DFT results

[r²SCAN molecular dynamics] W(100) without adsorbates, one impact of a neutral 8 eV He atom, normal impact, aim point at in-plane distances of 1.65 and 1.80 Å from two outermost-layer W atoms, sample at 0 K, depths referenced to the topmost host atom, negative outward (remark: one trajectory, not a mean): ΔE_pot(t = 89.6 fs) = 0.47 eV
[rev-vdW-DF2] one Ru atom filling a single W vacancy 1.2 Å beneath the Si-terminated (112) facet of tetragonal-phase WSi2 (remark: this method missed its lab check on pure metals): Ru_W defect formation energy with chemical potentials from solid Ru and solid W = -0.75 eV, E_segr from a like site at 5.1 Å depth to this site (negative if exothermic) = -0.41 eV
[HSE06-D3(BJ)//r²SCAN+rVV10] SiOCH, modeled as methylated amorphous SiO2 with 2.8 Si-CH3 and 1.4 OH per nm², reaction O-H* + HfCp2Me2 → O-Hf(C5H5)2Me* + CH4 (HfCp2Me2 = bis(cyclopentadienyl)dimethylhafnium), 1.45 nm² surface unit cell (remark: r2SCAN+rVV10 missed its lab check on barriers; one patch of a glass that a learned potential made; the slab may have a lower form): activation barrier from the adsorbed state = 0.47 eV, E_TS relative to the separated reactants = -0.41 eV
[harmonic transition-state theory on optB88-vdW//rev-vdW-DF2] the reaction CoH(PF3)4* + H* → Co(PF3)4* + H2* on Co/Si-terminated CoSi(100) (remark: the same calculation in rev-vdW-DF2 missed its lab check on barriers): lg(k_f/s⁻¹) at 200 °C, site-normalised, unit coverages = 10.0, lg(k_f/s⁻¹) at 300 °C, site-normalised, unit coverages = 10.6, lg(k_f/s⁻¹) at 400 °C, site-normalised, unit coverages = 11.1, log10 of the reverse rate coefficient in s⁻¹ per surface site at 300 °C, for unit coverages of the reacting species = 8.5
[r²SCAN-D4//ωB97X-D3(BJ)] gas-phase dissociation RhCp(CO)2 → RhCp(CO) + CO (remark: not checked against measurements; a ground state's spin is unsure): dissociation energy at 0 K = 2.62 eV
[CCSD(T)//ωB97X-D3(BJ)] gas-phase dissociative ionization e⁻ + CF2CFCF2 → CF2=C=CF2 + F⁺ + 2 e⁻, parent molecule: pentafluoroallyl radical (remark: not checked against measurements): 0 K thermochemical limit for the reaction = 19.95 eV
[DFT-PBEsol] Si0.25Ge0.75(001) slab with 2×1 reconstruction and H passivation of the remaining surface sites, band of the rock of SiH3 bonded to Si (mixed with the motion of the slab's own bonds; 4 modes per cell) at the reacting site after the step Si2H6(g) → SiH3* + SiH3* (at the two atoms of one dimer (bare Si and bare Si)), 2.5 nm² supercell (remark: not checked against measurements; the product may have lower forms): infrared intensity per cell for polarization perpendicular to the surface = 0.7 km/mol
[r²SCAN-D4/SMD//B3LYP-D4 with 12 explicit outer waters] solution-phase equilibrium HPO4²⁻ + [Co(H2O)6]²⁺ ⇌ [Co(HPO4)(H2O)5]⁰ + H2O (solvent: water), ligand, in any protonation state: phosphate (remark: the same calculation in ωB97M-V/SMD missed its lab check; the method's mean absolute error on like measurements is 1.9 log units): log10 of the association constant at 25 °C = 5.2
[r²SCAN+rVV10] layered hexagonal (held flat) Al0.75Sc0.25N with La on 16.7% of the cation sites, clamped to the wurtzite phase's (0001) plane at +1% biaxial strain, one quasi-random Al28Sc12La8N48 cell: cell volume per cation = 24.27 Å^3, lattice parameter ratio c/a = 1.430, σ_∥ (mean in-plane stress, tensile positive) = -12.0 GPa
[ωB97X-D3(BJ)] gas-phase ligand-exchange TS for MoBr4 + AlH3 → MoHBr3 + AlH2Br, triplet pathway: interatomic distance R(Mo-Br) of the cleaving bond = 2.52 Å, Mayer bond order of the scissile molybdenum–bromine bond = 0.81, interatomic distance R(Al-H) of the cleaving bond = 2.08 Å, Mayer bond order of the scissile aluminum–hydrogen bond = 0.16, r(Mo–H) for the bond being formed = 1.69 Å, MBO(Mo···H) for the bond being formed = 0.74
[r²SCAN-D4//ωB97X-D3(BJ)] the gas-phase dissociation ZrFCl2 → ZrCl2 + F (remark: not checked against measurements): dissociation energy at 0 K = 6.83 eV
[r²SCAN+rVV10] clean Si(001)-2×1 treated in a periodic cell of four dimers, reaction PH3(g) → PH2* + H* (dissociative adsorption) at the two atoms of one dimer (bare Si and bare Si), surface cell area 1.18 nm² (remark: not checked against measurements): pre-reaction adsorption energy, negative when bound = -1.29 eV, reaction energy with the separated reactants as the zero of energy, to the product = -2.39 eV
[PBEsol on r²SCAN+rVV10 geometries] V_O at the 180° (010) domain wall in orthorhombic Pca2_1 HfO2, defect with charge +1 at (0.25, 0.25, 0.25) of the nonpolar parent unit cell, 4-coordinate oxygen site, one per 53 Å² of a Pbca-like wall that reverses the tetragonal pattern and keeps the polar layers in register (remark: not checked against measurements; uncorrected for its images' field, which can attract the wall): defect–domain-wall binding energy (positive = attractive) = -0.001 eV, magnitude of the defect energy difference between the two domains = 0.000 eV
[r²SCAN+rVV10] oxygen adatom on free-standing single-layer 1T-SnS2 (remark: the same atoms are lower as another defect; not checked against measurements): binding energy of the free neutral atom to the sheet (positive if bound) = 3.59 eV
[scalar-relativistic r²SCAN] isolated neutral Zr–Hg atom pair, energetically lowest electronic state obtained: energy gap between the two lowest electronic configurations found at 0.9 Å = 0.04 eV, energy gap between the two lowest electronic configurations found at 1 Å = 0.02 eV, energy gap between the two lowest electronic configurations found at 1.1 Å = 0.18 eV, energy gap between the two lowest electronic configurations found at 1.2 Å = 0.20 eV, energy gap between the two lowest electronic configurations found at 1.3 Å = 0.11 eV, energy gap between the two lowest electronic configurations found at 1.4 Å = 0.07 eV
[hybrid DFT (HSE06)] a C vacancy near the interface of SiO2 on the polar faces of 4H-SiC, 6.4 Å into the 4H-SiC from interface 1, the Si face, (0001), of 4H-SiC against SiO2, at a site bonded to 4 Si (remark: one site in one model): spin-only total magnetic moment of the supercell, charge state -1 = 1 μ_B, smallest Si-Si interatomic distance across the vacant site (charge state -1) = 2.54 Å, Hirshfeld spin population of the most spin-polarized atom, Si, charge state -1 = 0.21 μ_B
[LC-ωPBE-D3(BJ)/SMD//B3LYP-D4] aqueous cleavage of the Hf-O bond of Hf(OH)3-OZr(OH)3 (a cluster model of doped or mixed HfO2) by H3PO4, explicit solvation by 3 further H2O, 1 mol dm⁻³ etchant, mechanism in which the metal first coordinates the new ligand (remark: this method missed its lab check; rough, as its top isn't a saddle; B3LYP-D4 and ωB97M-V disagree, so the saddle may be misplaced; the metal has fewer neighbors than in many solids, so may react far more easily than its film; the metal may hold too few waters; ωB97M-V's barriers on metals are below measured ones; forms with a further bridge, which can be much lower, were left out): ΔG‡(25 °C, largest rise from reactants or any earlier minimum, incl. off-path) = 85.4 kJ/mol, log10 of the reaction rate per bond in 1/s from the Eyring equation at 25 °C with 1 M etchant = -2.2
[r²SCAN with a full core hole] amorphous InGaZnO_x (In/Ga/Zn molar ratio 1/2/1), O atom (neighbours Ga at 1.87 Å (which has 4 O), In at 2.11 Å (5 O), In at 2.22 Å (6 O), In at 2.58 Å (4 O); 2.07 Å from the defect) at an O vacancy (charge 0; the missing O was bonded to 3 In and 1 Ga; nearest metals In at 1.3 Å, Ga at 2.0 Å, In at 2.4 Å, In at 2.5 Å and Zn at 3.1 Å), convolved with a 1 eV broadening function, energies calibrated on the observed peak of ZnO (remark: not checked against measurements; a learned potential made the glass): maximum cross-section σ_max of the 1st of 3 O K-edge absorption peaks = 1.26 Mb, X-ray absorption cross-section σ at the 2nd of 3 O K-edge peaks = 0.63 Mb, O K-edge absorption cross section at the 3rd of 3 peaks = 0.78 Mb
[harmonic transition-state theory on RPBE//rev-vdW-DF2] the reaction PtCl2(CO)2* + SiH3* → PtCl(CO)2* + SiH3Cl* on Si-terminated PtSi(011) (axes b < a < c) (remark: a bond is so stretched that an adsorbate may be little more than its pieces; the barrier may be far too high, as the path may not begin at the reactant's lowest pose; further bonds break past the saddle): log10 of the reverse rate coefficient in s⁻¹ per surface site at 300 °C, for unit coverages of the reacting species = 9.1
[B3LYP-D4/C-PCM] Si–Ge bond cleavage in SiHF2-GeH3 (a cluster model of SiGe) by HF2⁻ in aqueous solution, 3 additional explicit H₂O, etchant at 1 mol L⁻¹, associative reaction path (remark: this method missed its lab check; ωB97M-V's barriers for Ge and SiGe are far above those from measured etch rates): Gibbs energy change at 25 °C on going from the structure at the foot of the ωB97M-V barrier to the one at its top = 50.7 kJ/mol
[HSE06 on r²SCAN geometries] amorphous InGaZnO_x (In/Ga/Zn molar ratio 5/1/3), In atom (neighbours O at 2.09, 2.11, 2.12, 2.13 and 2.32 Å; nearest metal Zn at 2.97 Å; 2.2 Å from the defect) at an O vacancy (charge +1; the missing O was bonded to 2 In, 1 Ga and 1 Zn; nearest metals Ga at 2.1 Å, In at 2.2 Å, In at 2.5 Å, Zn at 2.5 Å and In at 3.5 Å) (remark: a learned potential made the glass; the structure isn't a minimum in HSE06; it may ionize in a larger cell; this form is never the stable one in HSE06): site-projected s spin magnetisation (PAW sphere) = 0.016 electrons, p-orbital spin population in the atom's PAW sphere = 0.015 electrons, atomic d spin population ρ_d within the PAW radius = 0.008 electrons
[HSE06 on r²SCAN geometries] InGaZnO4 (amorphous), O atom (bonded to 3 Ga; 2.61 Å from the defect) at an O vacancy holding two H (charge +2; as one H on metal and a hydroxyl; the missing O was bonded to 1 In and 2 Ga; nearest metals Ga at 1.9 Å, Ga at 2.1 Å, In at 2.3 Å, Zn at 2.9 Å and Zn at 3.1 Å) (remark: such values missed their lab check; a learned potential made the glass; includes a lasting rearrangement of the glass): ¹⁷O C_Q = 5.78 MHz
[DFT-PBEsol] anatase TiO2 supercell of 16 formula units with 2 Ti replaced by Sc and 1 O vacancy, stress-free Pm cell, most stable ordering found, in the frame of the ideal anatase cell with a ≤ b (remark: the same calculation in r2SCAN+rVV10 missed its lab check): ω_soft (E ∥ a) = 243 1/cm, ω_soft (E ∥ b) = 77 1/cm, wavenumber of the soft transverse optical phonon polarised along c = 308 1/cm, fractional soft-mode contribution to ε_ion along a = 0.14, soft-mode fraction of the ionic dielectric tensor component ε_ion,bb = 0.26, soft-mode fraction of the ionic dielectric constant along c = 0.21
[B3LYP-D4/C-PCM] second transition state for hydrolysis of the Si–O bond in the SiO2 cluster model Si(OSiH3)2F-OSiH3 in water, 3 further explicit waters, in pure water, associative path; at this point: 2 H transfers: r(Si–O_leaving) = 1.668 Å, imag. freq. (abs. value) = 424 1/cm